Calculations on cubic Cu3RhN in Pm-3m with BLYP yield a cell volume per atom of 12.1 Å³/atom.